First-principles data

With r2SCAN, we obtain for the (11$\bar{2}$0) face of ordered AlP$_{0.5}$Sb$_{0.5}$ (space group R3m) (4.1 Å thick) an IP of 5.78 eV.
With r2SCAN, we obtain for the (10$\bar{1}$1) face of Sc$_{4}$IrCo$_{2}$ intermetallic (space group R$\bar{3}$m) (11.2 Å thick) an E$_{vac}$ − E$_{F}$ of 2.89 eV.
Calculations on barium on the cesium site in CsCaHF$_{2}$ (space group P4/mmm) (1 in every 8 substituted) with PBEsol yield a substitution energy of 1.17 eV.
Calculations on a neutral Cu vacancy (4-fold site) in CaCuO2 (space group Cmmm) (32-atom cell, from the pure elements) with BEEF-vdW (remark: doubtful: it includes the strain energy of another functional's geometry) yield an E$_{f}$ of 0.56 eV.
Calculations on Ba$_{2}$Ag intermetallic (space group I4/mmm) with r2SCAN+rVV10 (remark: doubtful: it includes the strain energy of another functional's geometry) yield an enthalpy of formation of -0.17 eV atom⁻¹.
With PBEsol, we obtain for the (11$\bar{2}$0) face of Co$_{2}$PdNi$_{4}$ intermetallic (space group R3m) (6.3 Å thick) a surface formation energy of 2.41 J/m^2.
With rev-vdW-DF2, we obtain for In2AlGa3Se6 (space group Cm) an enthalpy of formation of -0.54 eV atom⁻¹.
With HSE06, we obtain for the (10$\bar{1}$0) face of WCo intermetallic (space group R$\bar{3}$m) (5.4 Å thick) (remark: doubtful: it includes the strain energy of another functional's geometry) a surface formation energy of 2.91 J/m^2.
With r2SCAN+D3(BJ), we obtain for a nanosheet of Ta$_{2}$Pt$_{3}$S$_{2}$Se$_{8}$ (space group C2/m) (1-layer) an enthalpy of formation of -0.52 eV atom⁻¹.
Calculations on the (010) face of Ga$_{2}$AlBAs$_{4}$ (space group Cm) (7.7 Å thick) with HISS yield a calculated band gap of 1.69 eV.
Calculations on neutral gallium on the yttrium site in Y$_{2}$IrNi$_{3}$Ga$_{4}$ intermetallic (space group P$\bar{4}$m2) (30-atom cell, μ$_{i}$ = μ$_{i}$(pure element)) with MACE-MPA-0 (machine-learned potential) yield an E$_{f}$ of 2.90 eV.
Calculations on La$_{4}$BBrCl$_{4}$ (space group C2/m) with PBEsol yield an electronic DOS in a window of about ±0.2 eV centered on the Fermi energy of 0.466 states/eV per atom, a Hill shear modulus of 10.15 GPa, an E$_{VRH}$ of 26.11 GPa, a ν$_{VRH}$ of 0.286, an aggregate compressional wave velocity V$_{P}$ of 2.780 km/s and a S-wave velocity of the polycrystalline material of 1.521 km/s.
With PBEsol, we obtain for the (001) face of Pd$_{2}$Te (palladium telluride) (space group I4/mmm) (12.3 Å thick) a surface formation energy of 1.35 J/m^2.
With PBEsol, we obtain for Ti$_{4}$In$_{2}$C (titanium indium carbide) (space group I4$_{1}$/amd) a compression modulus of 133 GPa.
Calculations on the (010) face of Sr$_{2}$Au$_{3}$Ag intermetallic (space group Cm) (4.7 Å thick) with r2SCAN yield a surface formation energy of 0.86 J/m^2.
Calculations on Nb substituting for Hf (site 1 of 2) in Hf2ZrVSe8 (space group P2/m) (1 in 4) with rVV10 yield a lattice constant a of 6.451 Å, a cell parameter along the b axis of 3.719 Å, a lattice constant c of 12.29 Å, a doped-site bond distance d$_{avg}$, averaged over the 6 nearest neighbours of 2.667 Å and a relative variation of the volume per atom of -0.227 %.
With r2SCAN+rVV10+SOC, we obtain for Ge substituting for Al (site 2 of 3) in FeAl6 (space group Cmcm) (1 in 24) an electronic DOS in a window of about ±0.4 eV centered on the Fermi energy of 0.320 states/eV per atom.
With LDA, we obtain for the (001) face of HfGaAl intermetallic (space group P4/nmm) (20.9 Å thick) an electronic DOS in a window of about ±0.2 eV centered on the Fermi energy of 0.495 states/eV per atom.
Calculations on the (10-10) surface of PtAl4Si (space group R-3m) (3.7 Å film) with N12 yield an E$_{vac}$ − E$_{F}$ of 4.31 eV.
Calculations on O substituting for N (site 5 of 5) in Hf6Zr2CN7 (space group Pmmm) (1 in 14) with r2SCAN yield an electronic DOS in a window of about ±0.4 eV centered on the Fermi energy of 0.282 states/eV per atom.
Calculations on Cs$_{2}$K$_{2}$CdP$_{2}$ (cesium potassium cadmium phosphide) (space group R$\bar{3}$m) with HSE06 yield a mean atomic volume of 41.3 Å3/atom.
With HSE06, we obtain for a neutral sulfur monovacancy (next to 2 Sn and 1 W) in a sheet of TaW$_{2}$SnS$_{8}$ (tantalum tungsten tin sulfide) (supercell of 36 atoms) an electronic DOS in a window of about ±0.4 eV centered on the Fermi energy of 0.112 states/eV per atom.
Calculations on LaCu2Zn10 (space group P-1) with PBEsol yield an electronic DOS in a window of about ±0.4 eV centered on the Fermi energy of 0.336 states/eV per atom.
Calculations on ScCo4Sn2Ge4 (space group I-42m) with LDA (remark: doubtful: it includes the strain energy of another functional's geometry) yield an enthalpy of formation of -0.28 eV atom⁻¹.